r2SCAN+rVV10 run on slab model of the orthorhombic Pbcn ZrO2 (111) surface (free-standing, 5 cation layers), indices for (a, b, c) = (5.0, 5.6, 5.2) Å, 1 HF(ads) per 48 Å² on each side (remark: not checked against measurements; the Pbcn crystal isn't quite a minimum; it may have no barrier to the lower form; only metastable) finished: mean cation Bader charge in cation layer 1 (counted from the surface, mean of both faces) = 2.67 e, mean cation Bader charge in cation layer 2 (counted from the surface, mean of both faces) = 2.69 e, mean cation Bader charge in cation layer 3 (counted from the surface, mean of both faces) = 2.69 e
r2SCAN+rVV10 run on free-standing (101) slab of polar orthorhombic (Pca21) HfO2 with 4 cation layers, polar axis along c, 3 H2O adsorbed on each surface and 1 H⁺ transferred from the positive to the negative surface per 36 Å² cell (remark: not checked against measurements) finished: mean cation Bader charge in cation layer 1 (counted from the polarization's positive face) = 2.66 e, mean cation Bader charge in cation layer 2 (counted from the polarization's positive face) = 2.68 e, mean cation Bader charge in cation layer 3 (counted from the polarization's positive face) = 2.67 e, mean cation Bader charge in cation layer 4 (counted from the polarization's positive face) = 2.66 e
r2SCAN+rVV10 run on a free-standing (100) film of 12 cation layers cut from monoclinic (P21/c) Hf0.5Zr0.5O2, Hf and Zr in alternate planes, bare (remark: not checked against measurements) finished: mean cation Bader charge in cation layer 1 (counted from the surface, mean of both faces) = 2.57 e, mean cation Bader charge in cation layer 2 (counted from the surface, mean of both faces) = 2.65 e, mean cation Bader charge in cation layer 3 (counted from the surface, mean of both faces) = 2.66 e, mean cation Bader charge in cation layer 4 (counted from the surface, mean of both faces) = 2.66 e, mean cation Bader charge in cation layer 5 (counted from the surface, mean of both faces) = 2.66 e, mean cation Bader charge in cation layer 6 (counted from the surface, mean of both faces) = 2.66 e